Calculated properties

DFT-r2SCAN predicts that a Zn atom (bonded to 4 O; 3.30 Å from the defect) at an O vacancy holding two H (charge 0; as two H on metals; the missing O was bonded to 2 Ga and 1 Zn; nearest metals Ga at 2.0 Å, Zn at 2.0 Å, Ga at 2.3 Å, Ga at 3.2 Å and Ga at 3.2 Å) in amorphous Ga-Zn mixed oxide with a molar Ga-to-Zn ratio of 2:1 (remark: such values missed their lab check; a learned potential made the glass) has a quadrupole coupling C_Q of ⁶⁷Zn of -21.0 MHz and a field-gradient asymmetry η of 0.66.
r2SCAN+rVV10//rev-vdW-DF2 predicts that *Si2H6 → *SiH3SiH2 + *H on Ru(0001) predosed with fluorine to 11.8 atoms nm⁻² (1.02 nm² cell) (remark: the same calculation in rev-vdW-DF2 missed its lab check on clean surfaces' barriers; an adsorbed state may be short-lived; the barrier may be too high, as the path starts above the reactants' lowest state; an earlier saddle may be higher) has a reverse activation barrier from the separately adsorbed products of 0.66 eV.
r2SCAN on r2SCAN+rVV10 geometries gives a C atom (bonded to O and Ru, and to Cu of the surface; one of 2 alike) of intact adsorbed RuCpEt(CO)2 on bare Cu(111) (coverage 1.14 per nm²) a Bader charge of C (ground state) of 0.81 e, a Bader charge of C (with the core hole, counting its charge) of 0.10 e and an adsorbate's gain of Bader electrons with the core hole (which overstates the charge transfer) of 1.06.
optB88-vdW//rev-vdW-DF2 predicts that CH3CH2CH2CH adsorbed on Al/Ru-terminated RuAl(110) (remark: the same calculation in rev-vdW-DF2 missed its lab check; some starts fell apart, so it may be short-lived) has a formation energy (against CH4(g) and H2(g)) of 2.27 eV.
harmonic transition-state theory on r2SCAN+rVV10//rev-vdW-DF2 predicts that N2H4* dissociation into NH2NH* + H* on the Ir(111) surface at an acac coverage of 3.1 nm⁻² (1.61 nm² cell, acac: acetylacetonate) (remark: the same calculation in rev-vdW-DF2 missed its lab check on clean surfaces' barriers; the layer rearranges into a higher form than its reference, and a lower one may exist; the layer has a lower arrangement that the search missed; the barrier may be too high, as the path starts above the reactants' lowest state; the search may have missed a lower arrangement of the layer) has a log10 of the forward rate constant in s⁻¹ (200 °C) of 5.2, a log10 of the forward rate constant in s⁻¹ (300 °C) of 6.7 and a log10 of the forward rate constant in s⁻¹ (400 °C) of 7.7.
r2SCAN+rVV10 gives the GaN (0001) face bearing H2O on one in four first-layer Ga atoms and OH on all the others, once it has adsorbed 7.6 HCl/nm² (1.05 nm² cell) (remark: a rebuilt layer, which a real surface needn't reach; the polar slab has an unscreened field; the starting surface has a lower form) a mean Bader charge before the modification (lifted surface N bonded to 3 H of the added atoms) of -1.66 e and a mean Bader charge after the modification (lifted surface N bonded to 3 H of the added atoms) of -1.12 e.
DFT-HSE06 gives a pair made of substitutional Cl on the O site and substitutional Sc on the Zr site (Cl_O–Sc_Zr) in monoclinic ZrO2 [#14] (charge -1, spin 1/2, on the O site with 3 Zr at a mean 2.09 Å, about C1 symmetry, nucleus: Zr with 7 O at 2.05 to 2.30 Å, 5.6 Å from the atom with the most spin) (remark: hardly checked against measurements for such a metal; the orbital term is left out, and may be large; the isotropic part lacks core polarization) an axial ⁹¹Zr hyperfine coupling b (A∥ = a + 2b) of 0.34 MHz.
TASK gives oxygen interstitial near the interface between orthorhombic Hf0.5Zr0.5O2(100) and amorphous Al2O3 (4.1 Å into the amorphous Al2O3 from interface 1, bonded to 3 Al at charge 0, bonded to 3 Al at charge -2) (remark: one site in one model; the defect moves or rebonds away from this site; the same calculation in HSE06 missed its lab check) a transition level above valence band of orthorhombic Hf0.5Zr0.5O2 (0/-2) of 1.47 eV.
ωB97M-V/C-PCM//B3LYP-D4 predicts that the aqueous acid etch step on an oxidized Ge nitride surface (cluster GeF3-NH2, Ge-N bond hydrolyzed with H3O⁺) (3 further explicit waters, etchant at 1 mol/L, associative path) (remark: this method missed its lab check; the change with temperature is unreliable) has a log10 of the Eyring rate per bond in s⁻¹ (80 °C, 1 mol/L of etchant) of -3.7 and a log10 of the Eyring rate per bond in s⁻¹ (160 °C, 1 mol/L of etchant) of -0.6.
transition-state theory on HSE06-D3(BJ)//r2SCAN+rVV10 gives the reaction O-SiH2(NEt2)* + H2O2 → O-SiH2(OOH)* + HNEt2 (co-reactant's ligand exchange; following O-H* + SiH2(NEt2)2 → O-SiH2(NEt2)* + HNEt2; the grafted Si is bonded to one O of the surface) on (101) face of α-cristobalite (SiO2) bearing 4.9 single silanols (≡Si–OH) per square nanometre (1.63 nm² cell) (remark: r2SCAN+rVV10 missed its lab check on barriers; other bonds change too) a log10 of the rate of crossing the barrier in s⁻¹ (from the gas at 1 Torr, per free site, 100 °C) of 3.0, a log10 of the rate of crossing the barrier in s⁻¹ (from the gas at 1 Torr, per free site, 200 °C) of 2.7, a log10 of the rate of crossing the barrier in s⁻¹ (from the gas at 1 Torr, per free site, 300 °C) of 2.5, a log10 of the rate of crossing the barrier in s⁻¹ (from the gas at 1 Torr, per free site, 400 °C) of 2.4, a log10 of the rate constant of crossing the barrier in s⁻¹ (from the adsorbed state, 100 °C) of 6.7 and a log10 of the rate constant of crossing the barrier in s⁻¹ (from the adsorbed state, 200 °C) of 7.9.
DD-r2SCAN gives substitutional Ge on the Mg site (Ge_Mg) in cubic MgO [#225] (net spin 1 μB at charge +1 and 0 μB at charge 0) (remark: one charge is never the lowest (negative U); such values missed their lab check) a vertical emission energy if radiative (electron capture at charge +1) of 1.92 eV, a vertical photoionization energy (electron release from charge 0) of 5.37 eV, a vertical emission energy if radiative (hole capture at charge 0) of 3.26 eV and a vertical photoionization energy (hole release from charge +1) of 6.70 eV.
DFT-r2SCAN predicts that a pair made of substitutional Si on the Hf site and substitutional W on the Hf site (Si_Hf–W_Hf) in monoclinic HfO2 (net spin 1 μB at charge -1 and 2 μB at charge -2, in a metastable form at charge -2) (remark: may be a broken-symmetry spin state; the host also self-traps holes; such values missed their lab check) has an emission width at 0 K (hole capture at charge -2) of 0.54 eV.
LAK on r2SCAN geometries gives a Zn atom (bonded to 4 O and 1 H; to 5 O without the defect; 2.19 Å from the defect) at interstitial H (charge -1; as H on metal; nearest metals Zn at 1.6 Å, In at 1.9 Å, Zn at 2.2 Å, Zn at 3.1 Å and In at 3.2 Å) in amorphous In-Zn oxide (In:Zn = 1:5) (remark: such values missed their lab check; a learned potential made the glass; usually not the lowest form at this charge; includes a lasting rearrangement of the glass) a quadrupole coupling C_Q of ⁶⁷Zn of -20.3 MHz.
r2SCAN+rVV10 gives Ta(NtBu)(NEt2)3 adsorbed on hydroxylated rutile SnO2(110), with 4.7 terminal OH and 4.7 bridging OH per nm² (coverage 0.58 per nm², intact) (remark: the gap nearly closes, so it's sensitive to the cell and method; at best metastable, as a reacted form is lower in r2SCAN+rVV10) a net Bader charge on the adsorbate of 0.09 e and a vacuum level shift on adsorption of -0.17 eV.
PBEsol on HSE06 geometries gives substitutional Re on the Si site (Re_Si) in 4H-SiC (4H polytype, charge +1, spin 1, on the quasi-cubic site of Si, about C3v symmetry, nucleus: Si with 4 C at 1.87 to 1.91 Å, 3.09 Å from the atom with the most spin, mean of 3 alike) (remark: the isotropic part lacks core polarization) an isotropic ²⁹Si hyperfine coupling a of -30.6 MHz and an axial ²⁹Si hyperfine coupling b (A∥ = a + 2b) of -2.29 MHz.
TASK on r2SCAN+rVV10 geometries gives an MFM capacitor at V = 0 (film: Pca21 Hf0.5Zr0.5O2 (001), both electrodes: Mo (110)) (8 cation planes thick, ordered alloy, bcc Mo strained to fit the film, abrupt single-domain model, polarization counted from cubic fluorite, with Ta in place of the metal of the electrode's first plane at its top interface) (remark: not checked against measurements; such voltages were far off in lab checks, mostly with the wrong sign) a built-in voltage (top electron barrier minus bottom, at zero displacement field) of -0.32 V.
PBE0-D3(BJ)/SMD//B3LYP-D4 predicts that F⁻-induced Si–Si bond scission in the silicon model cluster SiF3–SiH2SiH3 in water (3 further explicit waters, etchant at 1 mol/L, associative path) (remark: this method missed its lab check; the change with temperature is unreliable) has a log10 of the Eyring rate per bond in s⁻¹ (80 °C, 1 mol/L of etchant) of 2.1.
RPBE on r2SCAN geometries predicts that Ta diffusion via vacancies in trigonal Al3Ni2 [#164] (on Ni's site, paired with a vacancy of Ni) (remark: not checked against measurements; an upper bound; activation energies built on it missed their lab check) has a migration barrier (within the (001) plane) of 2.10 eV and a top of the highest hop in which the guest moves (above the lowest guest-vacancy pair) of 2.03 eV.
optB86b-vdW on r2SCAN geometries predicts that substitutional Sc on the Mo site (Sc_Mo) in hexagonal MoP [#187] (remark: not checked against measurements) has a solution energy (against bulk Sc and bulk Mo) of -0.70 eV.
RPBE gives hexagonal CrSi2 [#180] (C40 structure, in tension along [2-1-10], other stresses relaxed) a true tensile stress (at 15% tensile strain) of 28.6 GPa, a true tensile stress (at 17.5% tensile strain) of 28.8 GPa and a true tensile stress (at 20% tensile strain) of 28.1 GPa.
DFT-r2SCAN gives substitutional Hf on the Ti site (Hf_Ti) in orthorhombic TiSi2 [#63] a Bader charge of Hf of 1.35 e, a magnetic moment of Hf of 0 μB, a relaxation volume of 6.1 Å³, a shortest Hf-Si distance of 2.63 Å and a shortest Hf-Ti distance of 3.31 Å.
r2SCAN+rVV10 predicts that non-polar orthorhombic (Pbcn) ZrO2 with Sc on 6.25% of the cation sites and Cl on 3.12% of the anion sites (stress-free, one quasi-random Zr30Sc2O62Cl2 cell) has an effective coordination number of Cl of 3.4 and a mean bond length of Cl of 2.600 Å.
r2SCAN+rVV10 predicts that Be-doped antipolar orthorhombic Pbca Hf0.5Zr0.5O2 with 3.12% Be on the cation sites and 1.56% charge-compensating O vacancies on the O sites (clamped to the polar phase's (001) plane at 0% biaxial strain, in its own lowest orientation, one quasi-random Zr16Hf15BeO63 cell) has a volume per cation site of 33.12 Å³ and a mean in-plane stress (positive if tensile) of -1.6 GPa.
r2SCAN molecular dynamics gives the recoil ejection of Cl from the surface of HCl-modified H-Si(111) (originally one H on each top Si, 3.5 HCl/nm² added) (kick along the outward normal to the Cl atom, which has 1 Cl-Si bond to the surface and is outermost, 1.15 nm² cell at 0 K) (remark: this method missed its lab check on differences between elements' cohesive energies; from the kinematics of one elastic head-on hit from behind, so not a sputtering threshold) a minimum He ion energy to give the threshold recoil of 11.2 eV, a minimum Ne ion energy to give the threshold recoil of 4.40 eV, a minimum Ar ion energy to give the threshold recoil of 4.08 eV, a minimum Kr ion energy to give the threshold recoil of 4.87 eV, a minimum Xe ion energy to give the threshold recoil of 6.08 eV and a minimum electron energy to give the threshold recoil of 62.0 keV.
ωB97M-V/SMD//B3LYP-D4 predicts that the intermediate in the aqueous oxidation of the Si-C bond of Si(OSiH3)2(OH)-CH3 (a cluster model of a low-k organosilicate) by H2O2 with F⁻ (3 further explicit waters, etchant at 1 mol/L, its parts already together, multistep oxidation; at this point: adduct) has a Si-C Wiberg bond order (bond to the leaving group) of 0.78, an intrinsic atomic orbital charge on the central Si of 1.76 e and an intrinsic atomic orbital charge on the leaving C of -0.92 e.
binary-encounter-Bethe (BEB) theory on G0W0 levels//ωB97X-D3(BJ) predicts that gaseous CoCp(chd) (name: (1,3-cyclohexadiene)(cyclopentadienyl)cobalt) (remark: not checked against measurements) has a peak total electron-impact ionization cross section of 32.3 Å² and an electron energy at the peak of the ionization cross section of 78 eV.
harmonic transition-state theory on r2SCAN+rVV10//rev-vdW-DF2 gives the reaction MoCp(CO)2(NO)* → MoCp(CO)2* + NO* on Mo(110) precovered with 9.1 CO per nm² (1.75 nm² cell) (remark: the same calculation in rev-vdW-DF2 missed its lab check on clean surfaces' barriers; an adsorbed state may be short-lived; the barrier may be too high, as the path starts above the reactants' lowest state; the saddle has no imaginary mode on a rigid slab; a lower path, on which other bonds change too, may exist; may be too fast, as any rise to the separated fragments isn't counted) a log10 of the forward rate constant in s⁻¹ (200 °C) of -5.0, a log10 of the forward rate constant in s⁻¹ (300 °C) of -1.7 and a log10 of the forward rate constant in s⁻¹ (400 °C) of 0.6.
ωB97M-V/C-PCM//B3LYP-D4 with no outer waters predicts that the aqueous equilibrium [Zn(H2PO4)2(H2O)3] + H2PO4⁻ ⇌ [Zn(H2PO4)3(H2O)3]⁻ (ligand, in any protonation state: phosphate) (remark: the same calculation in ωB97M-V/SMD missed its lab check) has a log10 of the binding constant at 25 °C of 6.0.
LAK on r2SCAN geometries gives an O atom (bonded to 3 In and 1 Ga; 3.93 Å from the defect) at an O vacancy with one H 2.6 Å away (charge -1; as H on metal; the missing O was bonded to 3 In; the metals nearest to the vacant site are In at 1.9 Å, In at 2.2 Å, In at 2.3 Å, In at 2.9 Å and Zn at 3.2 Å) in amorphous In-Ga-Zn-O (In:Ga:Zn = 10:1:1) (remark: such values missed their lab check; a learned potential made the glass; it may ionize in a larger cell; metals trap two of the electrons, and in HSE06 such forms are almost never as stable as charge +1) a quadrupole coupling C_Q of ¹⁷O of 1.62 MHz.
binary-encounter-Bethe (BEB) theory on G0W0 levels//ωB97X-D3(BJ) predicts that gaseous SiMe2(OEt) (name: ethoxodimethylsilicon) (remark: not checked against measurements) has a total electron-impact ionization cross section at 50 eV of 16.7 Å², a total electron-impact ionization cross section at 70 eV of 17.6 Å², a total electron-impact ionization cross section at 100 eV of 17.0 Å², a total electron-impact ionization cross section at 200 eV of 13.4 Å², a total electron-impact ionization cross section at 500 eV of 7.78 Å² and a total electron-impact ionization cross section at 1000 eV of 4.69 Å².
LAK on r2SCAN geometries predicts that an O atom (bonded to 2 In and 2 Zn; 3.52 Å from the defect) at an O vacancy (charge +2; the missing O was bonded to 4 Zn; nearest metals Zn at 2.0 Å, Zn at 2.4 Å, Zn at 2.8 Å, Zn at 2.8 Å and Zn at 3.1 Å) in amorphous In-Zn mixed oxide with a molar In-to-Zn ratio of 1:2 (remark: such values missed their lab check; a learned potential made the glass; includes a lasting rearrangement of the glass) has a quadrupole coupling C_Q of ¹⁷O of 1.82 MHz.
PBEsol ΔSCF on r2SCAN geometries predicts that a pair made of a substitutional S impurity and a F interstitial defect (S_Ge–F_i) in diamond-cubic Ge [#227] (at the measured lattice, charge -1, atom: S with 2 Ge at 2.28 Å and 1 F at 2.78 Å, part of the defect) (remark: such values missed their lab check, which had only other elements; one k-point can split like atoms by about 0.3 eV; less sure, as charge may have moved towards the hole) has a core-level S 2p binding-energy shift (relative to S on Ge's site at charge 0) of -0.89 eV.